near-interface H interstitial in nitrided SiO2/4H-SiC on the polar faces, 3.5 Å into the amorphous SiO2 from interface 1, the Si face, (0001), of 4H-SiC against nitrided SiO2, bonded to 1 C at charge +1, bonded to 1 Si at charge -1 by HISS (remark: one site in one model; one charge is only metastable; its depth differs with its charge; the same calculation in HSE06 missed its lab check) -> defect level (+1/0) above EV of 4H-SiC 4.90 eV
a free-standing (001) film of 6 cation layers cut from polar orthorhombic (Pca21) ZrO2, polar axis c, at -3% biaxial strain, with 1 × (OH⁻ added on the positive face and H⁺ added on the negative face) per 25 Å² cell by r2SCAN+rVV10 (remark: not checked against measurements; sensitive to the arrangement of H; the k-mesh can miss a band edge) -> EA (bulk band edge, positive polar face) 2.30 eV, bulk-based EA of the negatively polarized surface 3.04 eV
adsorbate-free Ru (0001) facet, C atom (in CH3In; bonded to 3 H and In) of reacted InMe3 (split into CH3In (on Ru) and 2 × CH3 (on Ru)), coverage 0.99 per nm² by r2SCAN on r2SCAN+rVV10 geometries (remark: other products may be lower) -> ground-state QTAIM charge of C -0.34 e
cubic diamond (C), substitutional N atom (N_C), charge 0, spin 1/2, about C3v symmetry, nucleus: C with 3 C at 1.48 Å, with the most spin by DFT-HSE06 -> ¹³C isotropic hyperfine parameter a_iso 197 MHz, dipolar part of the ¹³C hyperfine interaction, (A∥ − A_iso)/2 68.6 MHz, Voronoi atomic spin population ρ 0.579 electrons, s-projected spin magnetization within the atom's PAW sphere 0.039 electrons, p-orbital spin population in the atom's PAW sphere 0.375 electrons
F on O's site in amorphous In-Zn oxide (In:Zn = 5:1), at an O site originally bonded to Zn at 2.04 Å, In at 2.27 Å, In at 2.32 Å, In at 2.43 Å, In at 2.53 Å by DFT-r2SCAN (remark: a learned potential made the glass; not checked against measurements; one site in one model; in a larger cell the conduction band may take its electrons) -> trap depth Ec − Et (1+/1-) -1.31 eV
gas-phase reaction cyclo[CH2CH2CH2CH2CH2CH2CHCH] → cyclo[CH2CH2CH2CH2CHCHCHCH] + H2 by r2SCAN+rVV10//PBE0-D3(BJ) (remark: the same calculation in ωB97M-V missed its lab check on main-group barriers) -> activation enthalpy of an individual reaction step at 298 K 238.3 kJ/mol
the aqueous cleavage of the Si-O bond of SiF3-OSi(OH)F2 (a cluster model of SiO2) by HF with H3O⁺, 3 further explicit waters, etchant at 1 mol/L, its parts already together, associative path by PBE0-D3(BJ)/SMD//B3LYP-D4 (remark: this method missed its lab check; the change with temperature is unreliable) -> log10 of the pseudo-first-order Eyring rate constant per bond in s⁻¹ at 80 °C and 1 mol/L preassociated etchant 4.8
the reaction HN(CH3)2* → N(CH3)2* + H* on N/Ti-terminated TiN(100) by rev-vdW-DF2 (remark: this method missed its lab check) -> forward barrier Ea,fwd, referenced to the adsorbed reactant 1.11 eV, transition-state energy relative to the gas-phase reactant 0.08 eV
gas-phase dissociative electron attachment e⁻ + BH2(NHtBu) → BH(NHtBu)⁻ + H by CCSD(T)//ωB97X-D3(BJ) (remark: not checked against measurements) -> thermochemical threshold at 0 K 4.50 eV
InGaZnO4 [P2/m], F–H defect pair (F_i–H_i), with its cations ordered, net spin 1 μB at charge +1 and 0 μB at charge 0 by DFT-r2SCAN (remark: the same atoms are lower as another defect; one charge would lose its carrier to a band; such energies were too low in their lab check) -> vertical transition energy for radiative electron capture, initial charge state +1 0.85 eV, vertical hole photoionization energy of the defect in charge state +1 0.95 eV
second transition state in the aqueous cleavage of the Si-N bond of Si(NH2)3-NH2 (a cluster model of silicon nitride) by water (helped by NH4⁺), 3 further explicit waters, etchant at 1 mol/L, associative path; at this point: Si-N breaks by ωB97M-V/SMD//B3LYP-D4 -> Wiberg bond index of the Si–N bond to the leaving group 0.10, IAO charge on the central Si atom 1.79 e, leaving N atom charge (IAO) -0.85 e
Al3Ir [P6_3/mmc], Al interstitial (Al_i) by r2SCAN + transition-state theory with r2SCAN vibrations (remark: this method missed its lab check on diffusion in compounds; may depend on the cell's size; may not be converged with the cell's size; uses lower magnetic states in which it wasn't relaxed; the crystal distorts easily, so it may depend on the cell) -> log10 of the defect diffusivity in the basal plane in cm²/s at 300 °C -9.0
MoI4* dissociation to MoI3* and I* on Mo/Si-terminated t-MoSi2(110) by optB88-vdW//rev-vdW-DF2 (remark: this method puts whole depositions too far uphill) -> reaction energy E_rxn, non-interacting separate adsorbates 0.26 eV
wurtzite Al0.67Sc0.33N in which Ti replaces 8.33% of the cations and C replaces 8.33% of the anions, stress-free, one quasi-random Al28Sc16Ti4C4N44 cell by r2SCAN+rVV10 (remark: not checked against measurements) -> lattice parameter a 3.306 Å, lattice constant c 4.939 Å
monoclinic HfO2 [P21/c], Ag on Hf's site, in its lowest form at each charge by DD-r2SCAN (remark: not checked against measurements) -> lowest principal elastic dipole moment at charge -3 and EF = Ev (positive sign: defect expands the lattice) 10.9 eV, middle of the three eigenvalues of the elastic dipole P, charge state q = -3, Fermi level pinned at the VBM, P > 0 for expansion 15.5 eV, highest elastic dipole principal value for the defect with charge -3, Fermi level at the top of the valence band (expansion positive) 26.3 eV
conversion of SiH3F and H2O to HF and SiH3(OH) in an aqueous medium, undissociated molecules at 1 mol/L in pure water, no explicit solvent by DLPNO-CCSD(T)/CBS//B3LYP-D4 plus ωB97M-V/SMD solvation (remark: checked against only a few measurements; the continuum hydrates HF too weakly) -> free-energy change ΔG from reactants to products at 25 °C 32.7 kJ/mol
Pca21-phase Hf0.5Zr0.5O2 with germanium on 6.25% of its cation sites and charge-uncompensated vacancies on 3.12% of its O sites, stress-free, one quasi-random Hf15Zr15Ge2O62 cell, uniform polarization reversal with oxygen crossing the cation planes, through Pbcm by r2SCAN+rVV10 (remark: not checked against measurements) -> activation barrier for ferroelectric switching 142.5 meV per formula unit, ΔE between final and initial polarization states, E_final − E_initial, with dopants kept on their original sites 1.4 meV per formula unit, c-axis spontaneous polarization, half the polarization change on switching 71.9 μC/cm2
Al-terminated θ-CuAl2(001) under a thin melt-quenched SiO2 layer, layer of 40 atoms per nm², mean of 2 samples, 144 Å² surface cell by DFT-r2SCAN (remark: a learned potential made the layer) -> d(Al–O), mean over bonds between added atoms and substrate 1.82 Å, d(Al–Si), mean over bonds between added atoms and substrate 2.54 Å
glassy Ta2O5, reaction Ta-O + NH3 → Ta-NH2 + H-O of one molecule with one Ta-O bond, at one 2.07 Å bond picked as typical, with the attacked Ta bonded to 6 O, and the leaving O to 3 Ta at angles of 106° and 106° to the bond by r2SCAN+rVV10 (remark: not checked against measurements; a learned potential made the glass; other bonds change too; the search is unsure in glasses with a metal) -> initial-state energy (molecule next to the bond) referenced to the free gas and the bare glass 0.37 eV
adsorbed HfBr4 on a dried amorphous SiO2 surface having strained, exposed Si atoms and 1.4 free OH groups per nm², coverage 0.69 per nm², intact by ωB97M-V//r2SCAN+rVV10 (remark: the same calculation in r2SCAN+rVV10 missed its lab check; one small patch, and a learned potential made the glass; the surface is metastable, as it has a lower form; at best metastable, as a reacted form is lower in r2SCAN+rVV10) -> ΔE_ads (negative means binding) -1.31 eV
H-covered GaN(0001), reaction GaCH3(g) + H* → GaH(CH3)* (insertion in a surface bond) at a surface Ga atom, H on three top atoms in four, 1.05 nm² cell by HSE06-D3(BJ)//r2SCAN+rVV10 (remark: not checked against measurements) -> reactant adsorption energy (negative if bound) -2.51 eV
wurtzite AlN [P63mc], N on Al's site, charge -1, spin 1/2, about Cs symmetry, nucleus: N with 2 N at 1.45 Å, part of the defect and with the most spin by DFT-HSE06 -> ¹⁴N isotropic hyperfine coupling constant 54.8 MHz, axial part b of the ¹⁴N hyperfine interaction (A∥ = a_iso + 2b) 37.5 MHz, ¹⁴N quadrupole coupling constant e²qQ/h 4.58 MHz, EFG asymmetry parameter η 0.55, Voronoi atomic spin population ρ 0.640 electrons, s-projected spin magnetization within the atom's PAW sphere 0.027 electrons
Ru2Al3 [I4/mmm], Ru antisite on the Al site (Ru_Al), site of multiplicity 4 and symmetry 4mm by r2SCAN + dilute-defect thermodynamics with r2SCAN vibrations (remark: not checked against measurements; uses lower magnetic states in which it wasn't relaxed) -> log10 of the equilibrium defect site fraction (per lattice site) at 400 °C, on-stoichiometry -15.6, log10 of the equilibrium defect concentration per lattice site at 400 °C with 0.2 at.% excess Al -27.2, log10 of the equilibrium defect concentration per lattice site at 400 °C with 0.2 at.% excess Ru -4.0
amorphous In-Ga-O with In:Ga = 1:5, Ga atom (bonded to 4 O; 3.55 Å from the defect) at an O vacancy holding one H (charge +1; as H on metal; the missing O was bonded to 1 In and 3 Ga; nearest metals Ga at 2.0 Å, In at 2.3 Å, Ga at 2.4 Å, Ga at 2.9 Å and In at 3.6 Å) by DFT-r2SCAN (remark: not checked against measurements; a learned potential made the glass; without the cell's charged background, about 0.2 eV higher per unit of positive charge; with the core hole its sign may differ) -> Ga 1s binding energy shift in the initial-state approximation, relative to the Ga mean in the pristine film -0.11 eV, initial-state ΔBE(Ga 1s) vs. the same atom without the defect -0.16 eV
LiPd [P-6m2] by TASK (remark: not checked against measurements) -> SF, summed over both spins 24.5 Å⁻², average Fermi velocity 10.8 ×10⁵ m/s, DOS at EF 0.200 states/(eV atom)
N_O in amorphous In-Ga-Zn-O (In:Ga:Zn = 2:3:1), at an O site originally bonded to Ga at 1.85 Å, Ga at 2.02 Å, In at 2.09 Å, Fermi level at the conduction band minimum, against ½N2 and ½O2 by DD-PBE0 (remark: a learned potential made the glass; not checked against measurements, and a related check on crystals missed; one site in one model) -> energy required to form the defect in charge state +1 5.42 eV
undercoordinated Si atom with three Si neighbours near the interface of a HfO2/SiO2 stack on Si(001), 0.4 Å into the Si from interface 1, the upper (001) face of Si against SiO2, total charge +1, reaction: Si-H + H on an anion → bare Si + H2 by DFT-HSE06 (remark: one path at one site in one model; the reactants have a lower arrangement; this method missed its lab check) -> Ea,fwd 1.17 eV
gas-phase reaction Y(tBu)3 → YH(tBu)2 + Me2C=CH2 by transition-state theory on PBE0-D3(BJ) (remark: not checked against measurements; the saddle lies below the separated products) -> log10 k∞ (s⁻¹) at 200 °C 6.9, log10 k∞ (s⁻¹) at 300 °C 8.0, log10 k∞ (s⁻¹) at 400 °C 8.8
the gas-phase dissociative ionization e⁻ + Hf(OMe)4(PH3) → Hf(OMe)4 + PH3⁺ + 2 e⁻ by ωB97M-V//ωB97X-D3(BJ) (remark: not checked against measurements) -> thermochemical threshold at 0 K 9.93 eV
gas-phase reaction GeH3(NH2) → GeH2(NH2) + H by PBE0-D3(BJ) -> initial-state Ge-H bond length for the ligand that is lost 1.538 Å, total Wiberg-Mayer bond order to the leaving ligand 0.91, relaxed force constant of the dissociating bond 255 N/m, Bader charge of the leaving ligand in the reactant -0.37 e, De to unrelaxed fragments 343 kJ/mol
Au [Fm-3m], Fe on Au's site at the intrinsic stacking fault on (111) by PBEsol on r2SCAN geometries (remark: not checked against measurements) -> ΔE_seg (site adjacent to the fault plane, nearest position, negative = segregation favored) 0.074 eV, E_seg at the most stable site near the fault, negative for binding 0.003 eV
gas-phase reaction WHCl4 → WCl3 + HCl by r2SCAN-D4//PBE0-D3(BJ) (remark: not checked against measurements; the products need a change of spin) -> single-step barrier height in enthalpy at 298 K 190.0 kJ/mol